We ran LAK on r2SCAN geometries on an O atom (bonded to 2 In and 1 Ga at 1.81 to 2.13 Å) in amorphous In-Ga-Zn-O (In:Ga:Zn = 3:2:1) (melt-quench model no. 3, without defects) (remark: such values missed their lab check; a learned potential made the glass) and found that its ¹⁷O quadrupole coupling C_Q (eQV_zz/h) is 4.62 MHz.
We ran r2SCAN with semicore states on an O atom (bonded to 1 Ga and 2 Zn at 1.90 to 2.01 Å) in amorphous In-Ga-Zn-O (In:Ga:Zn = 1:3:6) (melt-quench model no. 6, without defects) (remark: such values missed their lab check; a learned potential made the glass) and found that its ¹⁷O quadrupole coupling C_Q (eQV_zz/h) is 5.01 MHz.
When an O atom (bonded to 3 Ga; 2.34 Å from the defect) at an O vacancy holding one H (charge +1; as H on metal; the missing O was bonded to 2 Ga and 1 Zn; nearest metals Ga at 2.1 Å, Zn at 2.3 Å, Ga at 2.4 Å, Ga at 3.0 Å and Zn at 3.2 Å) in non-crystalline Ga-Zn oxide of metal composition Ga:Zn = 1:2 is calculated with LAK on r2SCAN geometries (remark: such values missed their lab check; a learned potential made the glass; includes a lasting rearrangement of the glass), the ¹⁷O quadrupole coupling C_Q (eQV_zz/h) is 5.23 MHz.
We ran LAK on r2SCAN geometries on an O atom (neighbours Ga at 1.91 Å (which has 4 O), Ga at 1.93 Å (5 O), Ga at 2.24 Å (5 O), Ga at 2.27 Å (5 O); 1.55 Å from the defect) at an O vacancy (charge +2; the missing O was bonded to 3 Ga; nearest metals Ga at 1.7 Å, Ga at 2.0 Å, Ga at 2.8 Å, Ga at 3.3 Å and Ga at 3.3 Å) in Ga2O3 (amorphous) (remark: such values missed their lab check; a learned potential made the glass; includes a lasting rearrangement of the glass) and found that its ¹⁷O quadrupole coupling C_Q (eQV_zz/h) is 3.55 MHz and its electric field gradient asymmetry parameter is 0.46.
We ran r2SCAN on an O atom (bonded to 2 In, 1 Ga and 1 Zn; 3.98 Å from the defect) at interstitial H (charge +1; as a hydroxyl; nearest metals Ga at 2.3 Å, Ga at 2.6 Å, In at 2.8 Å, Zn at 2.9 Å and In at 3.0 Å) in amorphous InGaZnO4 cooled from the melt at 3 K/ps (remark: such values missed their lab check; a learned potential made the glass; includes a lasting rearrangement of the glass) and found that its ¹⁷O quadrupole coupling C_Q (eQV_zz/h) is 3.58 MHz and its electric field gradient asymmetry parameter is 0.37.
We ran LAK on r2SCAN geometries on an O atom (bonded to 3 In and 1 Zn; 2.87 Å from the defect) at an O vacancy (charge +2; the missing O was bonded to 2 In and 1 Ga; nearest metals Ga at 2.1 Å, In at 2.4 Å, In at 2.4 Å, Zn at 2.9 Å and In at 3.5 Å) in amorphous In-Ga-Zn-O (In:Ga:Zn = 10:1:1) (remark: such values missed their lab check; a learned potential made the glass) and found that its ¹⁷O quadrupole coupling C_Q (eQV_zz/h) is 1.25 MHz.
We ran LAK on r2SCAN geometries on an O atom (bonded to 1 In and 2 Ga; 3.06 Å from the defect) at an O vacancy holding one H (charge -1; as H on metal; the missing O was bonded to 2 In and 1 Ga; nearest metals In at 1.6 Å, Ga at 1.8 Å, In at 2.5 Å, Ga at 3.1 Å and Ga at 3.3 Å) in non-crystalline In-Ga oxide of metal composition In:Ga = 1:2 (remark: such values missed their lab check; a learned potential made the glass; metals trap two of the electrons, and in HSE06 such forms are almost never as stable as charge +1) and found that its ¹⁷O quadrupole coupling C_Q (eQV_zz/h) is 5.06 MHz.
We ran r2SCAN with semicore states on an O atom (bonded to 1 Ga and 2 Zn at 1.85 to 1.95 Å) in amorphous Ga-Zn oxide (Ga:Zn = 2:1) (defect-free, quenched sample 7) (remark: such values missed their lab check; a learned potential made the glass; the sign means little, as η is near 1) and found that its ¹⁷O quadrupole coupling C_Q (eQV_zz/h) is -5.18 MHz.
We ran LAK on r2SCAN geometries on an O atom (bonded to 3 In and 1 Ga at 2.08 to 2.22 Å) in amorphous In-Ga-Zn oxide (In:Ga:Zn = 2:3:1) (defect-free, quenched sample 7) (remark: such values missed their lab check; a learned potential made the glass) and found that its ¹⁷O quadrupole coupling C_Q (eQV_zz/h) is -1.70 MHz.
We ran r2SCAN on an O atom (bonded to 4 In; 2.75 Å from the defect) at an O vacancy (charge +2; the missing O was bonded to 2 In and 2 Zn; nearest metals Zn at 2.3 Å, Zn at 2.4 Å, In at 2.5 Å, In at 2.6 Å and Zn at 2.9 Å) in amorphous In-Zn oxide (In:Zn = 1:3) (remark: such values missed their lab check; a learned potential made the glass) and found that its ¹⁷O quadrupole coupling C_Q (eQV_zz/h) is 2.45 MHz and its electric field gradient asymmetry parameter is 0.84.
When an O atom (bonded to 3 In and 1 Ga at 1.89 to 2.37 Å) in non-crystalline In-Ga oxide of metal composition In:Ga = 1:1 (melt-quench model no. 8, without defects) is calculated with LAK on r2SCAN geometries (remark: such values missed their lab check; a learned potential made the glass), the ¹⁷O quadrupole coupling C_Q (eQV_zz/h) is -2.22 MHz.
We ran LAK on r2SCAN geometries on an O atom (neighbours Ga at 1.85 Å (which has 3 O), Ga at 1.86 Å (4 O), Ga at 1.97 Å (5 O); 2.76 Å from the defect) at interstitial H (charge -1; as H on metal; nearest metals Ga at 1.6 Å, In at 2.3 Å, Ga at 3.0 Å, In at 3.1 Å and Ga at 3.2 Å) in non-crystalline In-Ga oxide of metal composition In:Ga = 1:5 (remark: such values missed their lab check; a learned potential made the glass; usually not the lowest form at this charge) and found that its ¹⁷O quadrupole coupling C_Q (eQV_zz/h) is 4.38 MHz and its electric field gradient asymmetry parameter is 0.33.
We ran r2SCAN on an O atom (neighbours Ga at 1.85 Å (which has 4 O), Ga at 1.92 Å (4 O), Ga at 1.97 Å (4 O); 1.42 Å from the defect) at an O vacancy (charge +2; the missing O was bonded to 3 Ga; nearest metals Ga at 2.0 Å, Ga at 2.2 Å, Ga at 2.2 Å, Ga at 3.1 Å and Ga at 3.6 Å) in non-crystalline Ga-Zn oxide of metal composition Ga:Zn = 5:1 (remark: such values missed their lab check; a learned potential made the glass) and found that its ¹⁷O quadrupole coupling C_Q (eQV_zz/h) is 5.25 MHz and its electric field gradient asymmetry parameter is 0.74.
We ran LAK on r2SCAN geometries on an O atom (bonded to 2 In and 2 Ga; 3.40 Å from the defect) at interstitial H (charge +1; as a hydroxyl; nearest metals Zn at 2.5 Å, Zn at 2.5 Å, In at 2.6 Å, In at 2.7 Å and In at 2.8 Å) in amorphous In-Ga-Zn oxide (In:Ga:Zn = 1:3:2) (remark: such values missed their lab check; a learned potential made the glass) and found that its ¹⁷O quadrupole coupling C_Q (eQV_zz/h) is -2.73 MHz.
When an O atom (bonded to 1 In and 3 Zn at 1.94 to 2.15 Å) in non-crystalline In-Zn oxide of metal composition In:Zn = 1:2 (melt-quench model no. 3, without defects) is calculated with r2SCAN with semicore states (remark: such values missed their lab check; a learned potential made the glass), the ¹⁷O quadrupole coupling C_Q (eQV_zz/h) is -2.34 MHz.
We ran HSE06 on r2SCAN geometries on an O atom (bonded to 4 In; 3.10 Å from the defect) at an O vacancy (charge +2; the missing O was bonded to 3 In; nearest metals In at 2.2 Å, In at 2.3 Å, In at 2.4 Å, Ga at 3.6 Å and Ga at 3.8 Å) in non-crystalline In-Ga oxide of metal composition In:Ga = 3:1 (remark: such values missed their lab check; a learned potential made the glass; includes a lasting rearrangement of the glass) and found that its ¹⁷O quadrupole coupling C_Q (eQV_zz/h) is -1.03 MHz.
We ran HSE06 on r2SCAN geometries on an O atom (bonded to 1 Ga and 2 Zn; 1.94 Å from the defect) at interstitial H (charge -1; as a hydroxyl; nearest metals Zn at 2.5 Å, Zn at 2.5 Å, Zn at 2.5 Å, Zn at 2.8 Å and Ga at 3.2 Å) in amorphous In-Ga-Zn-O (In:Ga:Zn = 1:1:4) (remark: such values missed their lab check; a learned potential made the glass; it may ionize in a larger cell; metals trap two of the electrons, and in HSE06 such forms are almost never as stable as charge +1) and found that its ¹⁷O quadrupole coupling C_Q (eQV_zz/h) is 3.18 MHz.
When an O atom (bonded to 3 In at 2.10 to 2.16 Å) in amorphous In-Ga-Zn oxide (In:Ga:Zn = 3:1:1) (defect-free, quenched sample 8) is calculated with LAK on r2SCAN geometries (remark: such values missed their lab check; a learned potential made the glass), the ¹⁷O quadrupole coupling C_Q (eQV_zz/h) is 4.39 MHz.
When an O atom (bonded to 2 Ga and 2 Zn; 2.91 Å from the defect) at an O vacancy holding one H (charge +1; as H on metal; the missing O was bonded to 1 Ga and 2 Zn; nearest metals Ga at 1.8 Å, Zn at 1.9 Å, Zn at 2.4 Å, Zn at 3.3 Å and Zn at 3.6 Å) in non-crystalline Ga-Zn oxide of metal composition Ga:Zn = 1:5 is calculated with r2SCAN (remark: such values missed their lab check; a learned potential made the glass), the ¹⁷O quadrupole coupling C_Q (eQV_zz/h) is -2.40 MHz and the electric field gradient asymmetry parameter is 0.88.
When an O atom (bonded to 3 In and 2 Zn; 3.41 Å from the defect) at interstitial H (charge +1; as a hydroxyl; nearest metals Zn at 2.4 Å, In at 2.7 Å, In at 2.8 Å, In at 3.0 Å and In at 3.5 Å) in non-crystalline In-Zn oxide of metal composition In:Zn = 5:1 is calculated with LAK on r2SCAN geometries (remark: such values missed their lab check; a learned potential made the glass), the ¹⁷O quadrupole coupling C_Q (eQV_zz/h) is 1.68 MHz.
We ran HSE06 on r2SCAN geometries on an O atom (bonded to 4 In; 2.95 Å from the defect) at an O vacancy holding two H (charge +2; as one H on metal and a hydroxyl; the missing O was bonded to 1 In, 2 Ga and 1 Zn; nearest metals Ga at 1.7 Å, Zn at 2.0 Å, In at 2.2 Å, Ga at 2.9 Å and In at 3.8 Å) in amorphous In-Ga-Zn-O (In:Ga:Zn = 2:1:1) (remark: such values missed their lab check; a learned potential made the glass) and found that its ¹⁷O quadrupole coupling C_Q (eQV_zz/h) is 3.13 MHz.
When an O atom (bonded to 2 In and 1 Ga; 3.32 Å from the defect) at an O vacancy holding one H (charge +1; as H on metal; the missing O was bonded to 1 In and 3 Zn; nearest metals Zn at 1.9 Å, Zn at 2.3 Å, Zn at 2.5 Å, In at 2.8 Å and Zn at 3.8 Å) in amorphous In-Ga-Zn-O (In:Ga:Zn = 2:1:2) is calculated with LAK on r2SCAN geometries (remark: such values missed their lab check; a learned potential made the glass), the ¹⁷O quadrupole coupling C_Q (eQV_zz/h) is 4.12 MHz.
We ran r2SCAN on an O atom (bonded to 2 Ga and 2 Zn; 3.50 Å from the defect) at an O vacancy holding two H (charge +2; as one H on metal and a hydroxyl; the missing O was bonded to 2 Ga and 1 Zn; nearest metals Ga at 1.7 Å, Ga at 1.9 Å, Zn at 2.3 Å, Zn at 2.7 Å and Ga at 3.4 Å) in non-crystalline Ga-Zn oxide of metal composition Ga:Zn = 1:1 (remark: such values missed their lab check; a learned potential made the glass) and found that its ¹⁷O quadrupole coupling C_Q (eQV_zz/h) is -2.94 MHz and its electric field gradient asymmetry parameter is 0.46.
We ran r2SCAN on an O atom (bonded to 3 Ga; 2.74 Å from the defect) at interstitial H (charge -1; as a hydroxyl; nearest metals Ga at 2.5 Å, Ga at 2.6 Å, In at 2.8 Å, Ga at 2.8 Å and Ga at 3.6 Å) in amorphous In-Ga-Zn-O (In:Ga:Zn = 1:4:1) (remark: such values missed their lab check; a learned potential made the glass; metals trap two of the electrons, and in HSE06 such forms are almost never as stable as charge +1) and found that its ¹⁷O quadrupole coupling C_Q (eQV_zz/h) is 5.12 MHz and its electric field gradient asymmetry parameter is 0.31.